First-principles data

We ran r2SCAN meta-GGA on the v_Al-Hᵢ associate in aluminum nitride (most stable geometry for each charge state) (remark: not checked against measurements) and found that its relaxation volume at charge -1, Fermi level at the top of the valence band is 2.9 Å^3, its relaxation volume in charge state -1 with the Fermi level at the conduction band minimum is -3.8 Å^3, its formation energy shift per percent of tensile biaxial (001) strain, q = -1, at EF = EV is -201 meV/%, its dE_f/dε for uniaxial stress ∥ [100] (ε > 0 in tension, q = -1, EF = E_VBM, min. over orientations) is -83 meV/% and its maximum strain derivative of the defect formation energy over orientations, uniaxial tension along [100], charge state -1, Fermi level at the VBM is -66 meV/%.
We ran r2SCAN meta-GGA on a vacancy of O next to a vacancy of O in monoclinic HfO2 (space group P21/c) (in its lowest form at each charge) (remark: not checked against measurements) and found that its relaxation volume at charge +1, Fermi level at the top of the valence band is -3.4 Å^3 and its relaxation volume in charge state +1 with the Fermi level at the conduction band minimum is -2.5 Å^3.
When the F_O-Hᵢ associate in θ-aluminium oxide (space group C2/m) (most stable geometry for each charge state) is calculated with HSE06 hybrid DFT (remark: the pair may not be bound; not checked against measurements), the relaxation volume at charge +2, Fermi level at the top of the valence band is 4.7 Å^3, the relaxation volume in charge state +2 with the Fermi level at the conduction band minimum is 19.2 Å^3, the formation energy shift per percent of tensile biaxial (001) strain, q = +2, at EF = EV is -107 meV/% and the formation energy strain slope, uniaxial tension ∥ [100], q = +2, EF − E_VBM = 0 is -21 meV/%.
We ran RPBE on a Ti_Ta center in θ-tantalum mononitride (space group P6̄m2) (remark: a doubtful electronic state; not checked against measurements) and found that its relaxation volume is -1.7 Å^3, its biaxial strain coefficient of the formation energy, (001) plane, tensile strain positive is 39 meV/% and its dE_f/dε (uniaxial stress ∥ [100], tensile ε > 0) is 14 meV/%.
When H trapped at a vacancy of Nb in NbN (space group P-6m2) (H next to 2 Nb and 4 N) is calculated with r2SCAN meta-GGA (remark: rough, from a coarse k-mesh), the relaxation volume is -3.4 Å^3.
When As_P at the (111) intrinsic stacking fault in gallium(III) phosphide (space group F4̄3m) (q = 0) is calculated with r²SCAN (VASP), the relaxation volume far from the fault is 4.4 Å^3.
When the N_O-v_O associate in cassiterite (stannic oxide) (most stable geometry for each charge state) is calculated with HSE06 hybrid DFT (remark: not checked against measurements), the relaxation volume at charge +1, Fermi level at the top of the valence band is 3.2 Å^3, the relaxation volume in charge state +1 with the Fermi level at the conduction band minimum is 12.0 Å^3, the formation energy shift per percent of tensile biaxial (001) strain, q = +1, at EF = EV is -23 meV/% and the formation energy strain slope, uniaxial tension ∥ [100], q = +1, EF − E_VBM = 0 is -5 meV/%.
When an Oᵢ center in 4H-silicon carbide (most stable geometry for each charge state) is calculated with DD-r²SCAN (remark: not checked against measurements), the relaxation volume at charge -2, Fermi level at the top of the valence band is 10.2 Å^3, the relaxation volume in charge state -2 with the Fermi level at the conduction band minimum is 9.2 Å^3, the formation energy shift per percent of tensile biaxial (001) strain, q = -2, at EF = EV is -185 meV/% and the formation energy strain slope, uniaxial tension ∥ [100], q = -2, EF − E_VBM = 0 is -74 meV/%.
When an Ag_Cu center in copper dialuminide (space group I4/mcm) is calculated with r2SCAN meta-GGA, the defect relaxation volume (192-site supercell) is 9.4 Å^3, the shortest defect–Cu distance is 2.47 Å and the Q_Bader(Ag), defect atom is -2.21 e.
We ran HSE06 hybrid DFT on a Mo_Zn center in zinc(II) oxide (most stable geometry for each charge state) (remark: not checked against measurements) and found that its relaxation volume at charge +3, Fermi level at the top of the valence band is 17.9 Å^3, its relaxation volume in charge state +3 with the Fermi level at the conduction band minimum is 25.7 Å^3, its formation energy shift per percent of tensile biaxial (001) strain, q = +3, at EF = EV is -260 meV/%, its dE_f/dε for uniaxial stress ∥ [100] (ε > 0 in tension, q = +3, EF = E_VBM, min. over orientations) is -74 meV/% and its maximum strain derivative of the defect formation energy over orientations, uniaxial tension along [100], charge state +3, Fermi level at the VBM is -71 meV/%.
We ran r2SCAN meta-GGA on O on Al's site in Al3Hf (space group I4/mmm) (the 2b Al site, D022 structure) and found that its defect relaxation volume (256-site supercell) is -5.7 Å^3, its shortest defect–Hf distance is 2.27 Å and its Q_Bader(O), defect atom is -1.34 e.
When the Si_N-v_N associate in β-silicon nitride (most stable geometry for each charge state) is calculated with HSE06 hybrid DFT (remark: not checked against measurements), the relaxation volume at charge -2, Fermi level at the top of the valence band is 10.5 Å^3, the relaxation volume in charge state -2 with the Fermi level at the conduction band minimum is 6.1 Å^3, the formation energy shift per percent of tensile biaxial (001) strain, q = -2, at EF = EV is -101 meV/%, the dE_f/dε for uniaxial stress ∥ [100] (ε > 0 in tension, q = -2, EF = E_VBM, min. over orientations) is -147 meV/% and the maximum strain derivative of the defect formation energy over orientations, uniaxial tension along [100], charge state -2, Fermi level at the VBM is 136 meV/%.
When an Y_Rh center in metallic rhodium (space group Fm3̄m) is calculated with r2SCAN meta-GGA, the defect relaxation volume (216-site supercell) is 10.0 Å^3, the shortest defect–Rh distance is 2.76 Å and the Q_Bader(Y), defect atom is 1.59 e.
We ran r2SCAN meta-GGA on antisite–interstitial pair (Ca_Al + Al_i) in Al₂Ca (space group Fd3̄m) (lowest-energy structure identified) and found that its defect relaxation volume (96-site supercell) is 51.6 Å^3.
When a Liᵢ center in zinc-blende Si₀.₅Ge₀.₅ (ordered alloy, at the energy minimum of the migration path) is calculated with r2SCAN meta-GGA (remark: a rival form or path lies close; not checked against measurements), the relaxation volume at charge +1, Fermi level at the top of the valence band is 7.6 Å^3 and the relaxation volume in charge state +1 with the Fermi level at the conduction band minimum is 4.8 Å^3.
When a Cr_Si center in sinoite (disilicon dinitride oxide) (most stable geometry for each charge state) is calculated with HSE06 hybrid DFT (remark: not checked against measurements), the relaxation volume at charge -2, Fermi level at the top of the valence band is 15.7 Å^3 and the relaxation volume in charge state -2 with the Fermi level at the conduction band minimum is -2.8 Å^3.
When the V_Si–C complex in titanium disilicide (space group Fddd) (C coordination: 3 Si + 1 Ti) is calculated with r2SCAN meta-GGA (remark: rough, from a coarse k-mesh), the relaxation volume is -1.3 Å^3.
We ran HSEsol on a B_Si center in hafnium orthosilicate (space group I4₁/amd) (most stable geometry for each charge state) (remark: not checked against measurements) and found that its defect relaxation volume for q = 0 is -5.8 Å^3.
We ran r2SCAN meta-GGA on Au on Al's site in AuAl (space group P21/m) (the 2e Al site whose nearest neighbor is Au at 2.59 Å, cell with β = 92°) and found that its defect relaxation volume (240-site supercell) is 3.4 Å^3, its shortest defect–Al distance is 2.72 Å, its displacement of the Au defect atom from its site center is 0.09 Å and its Q_Bader(Au), defect atom is -0.57 e.
When off-center O on Si's site in Hf2Si (space group I4/mcm) is calculated with r2SCAN meta-GGA, the defect relaxation volume (192-site supercell) is -0.1 Å^3, the shortest defect–Hf distance is 2.07 Å and the displacement of the O defect atom from its site center is 1.10 Å.
We ran HSE06 hybrid DFT on a Naᵢ center in bixbyite indium sesquioxide (space group Ia3̄) (in the energetically most favorable arrangement on its migration route) (remark: a rival form or path lies close; not checked against measurements) and found that its relaxation volume at charge +1, Fermi level at the top of the valence band is 7.9 Å^3 and its relaxation volume in charge state +1 with the Fermi level at the conduction band minimum is 13.9 Å^3.
When Li on Co's site in B20 CoSi (space group P213) is calculated with RPBE (remark: not checked against measurements), the relaxation volume is 2.2 Å^3, the biaxial strain coefficient of the formation energy, (001) plane, tensile strain positive is -34 meV/% and the dE_f/dε (uniaxial stress ∥ [100], tensile ε > 0) is -12 meV/%.
We ran r2SCAN meta-GGA on Li on Mg's site next to a vacancy of Mg in MgO (space group Fm-3m) (in its lowest form at each charge) (remark: not checked against measurements) and found that its defect relaxation volume for q = 0 is 3.7 Å^3.
When N on P's site next to interstitial H in zinc-blende InP (space group F-43m) (in its lowest form at each charge) is calculated with r2SCAN meta-GGA, the defect relaxation volume for q = 0 is -6.4 Å^3, the biaxial strain coefficient of the formation energy, (001) plane, tensile strain positive, charge state q = 0 is 25 meV/%, the rate of change of the formation energy with uniaxial-stress tensile strain along [110], q = 0, lowest value over orientations is -22 meV/% and the maximum ∂E_form/∂ε over orientations, uniaxial tension along [110] with lateral relaxation, charge state 0 is 46 meV/%.
We ran RPBE on In on W's site in W (space group Im-3m) (remark: the same calculation in PBEsol missed its lab check) and found that its relaxation volume is 3.9 Å^3, its biaxial strain coefficient of the formation energy, (110) plane, tensile strain positive is -85 meV/% and its dE_f/dε (uniaxial stress ∥ [100], tensile ε > 0) is -32 meV/%.
When a Pd_Ga center in gallium(III) nitride (most stable geometry for each charge state) is calculated with HSE06 hybrid DFT (remark: not checked against measurements), the relaxation volume at charge -1, Fermi level at the top of the valence band is 6.5 Å^3, the relaxation volume in charge state -1 with the Fermi level at the conduction band minimum is 0.4 Å^3, the formation energy shift per percent of tensile biaxial (001) strain, q = -1, at EF = EV is -128 meV/%, the dE_f/dε for uniaxial stress ∥ [100] (ε > 0 in tension, q = -1, EF = E_VBM, min. over orientations) is -79 meV/% and the maximum strain derivative of the defect formation energy over orientations, uniaxial tension along [100], charge state -1, Fermi level at the VBM is -26 meV/%.
We ran r2SCAN meta-GGA on Cd on C's site in C (space group Fd-3m) (in its lowest form at each charge) and found that its defect relaxation volume for q = 0 is 15.4 Å^3, its biaxial strain coefficient of the formation energy, (001) plane, tensile strain positive, charge state q = 0 is -772 meV/%, its rate of change of the formation energy with uniaxial-stress tensile strain along [110], q = 0, lowest value over orientations is -403 meV/% and its maximum ∂E_form/∂ε over orientations, uniaxial tension along [110] with lateral relaxation, charge state 0 is -359 meV/%.
We ran DD-r²SCAN on Zn on Si's site next to a vacancy of Si in diamond cubic Si (space group Fd-3m) (in its lowest form at each charge) (remark: the spin is unsure) and found that its relaxation volume at charge -2, Fermi level at the top of the valence band is -10.2 Å^3, its relaxation volume in charge state -2 with the Fermi level at the conduction band minimum is -4.8 Å^3, its formation energy shift per percent of tensile biaxial (001) strain, q = -2, at EF = EV is 80 meV/%, its dE_f/dε for uniaxial stress ∥ [110] (ε > 0 in tension, q = -2, EF = E_VBM, min. over orientations) is 12 meV/% and its maximum strain derivative of the defect formation energy over orientations, uniaxial tension along [110], charge state -2, Fermi level at the VBM is 63 meV/%.
We ran r2SCAN meta-GGA on the P_Si-Oᵢ associate in α-quartz silicon dioxide (space group P3₂21) (most stable geometry for each charge state) (remark: not checked against measurements) and found that its relaxation volume at charge +1, Fermi level at the top of the valence band is 6.7 Å^3, its relaxation volume in charge state +1 with the Fermi level at the conduction band minimum is 21.6 Å^3, its formation energy shift per percent of tensile biaxial (001) strain, q = +1, at EF = EV is 10 meV/%, its dE_f/dε for uniaxial stress ∥ [100] (ε > 0 in tension, q = +1, EF = E_VBM, min. over orientations) is -2 meV/% and its maximum strain derivative of the defect formation energy over orientations, uniaxial tension along [100], charge state +1, Fermi level at the VBM is 10 meV/%.
We ran DFT (PBEsol) on a Nb_Ni center in MnP-type nickel monosilicide (remark: not checked against measurements) and found that its relaxation volume is 11.6 Å^3, its biaxial strain coefficient of the formation energy, (001) plane, tensile strain positive is -98 meV/% and its dE_f/dε (uniaxial stress ∥ [100], tensile ε > 0) is -63 meV/%.
When a chlorine atom occupying an aluminum lattice site in Al3Os2 (space group I4/mmm, #139) (aluminum site, Wyckoff 2a) is calculated with r2SCAN meta-GGA, the defect relaxation volume (245-site supercell) is 5.4 Å^3, the shortest defect–Os distance is 2.34 Å, the displacement of the Cl defect atom from its site center is 0.62 Å and the Q_Bader(Cl), defect atom is -0.55 e.
When a F_O center in zircon (ZrSiO₄) (most stable geometry for each charge state) is calculated with DD-r²SCAN (remark: not checked against measurements), the relaxation volume at charge +1, Fermi level at the top of the valence band is 1.0 Å^3, the relaxation volume in charge state +1 with the Fermi level at the conduction band minimum is 5.3 Å^3, the formation energy shift per percent of tensile biaxial (001) strain, q = +1, at EF = EV is -21 meV/%, the dE_f/dε for uniaxial stress ∥ [100] (ε > 0 in tension, q = +1, EF = E_VBM, min. over orientations) is -39 meV/% and the maximum strain derivative of the defect formation energy over orientations, uniaxial tension along [100], charge state +1, Fermi level at the VBM is 19 meV/%.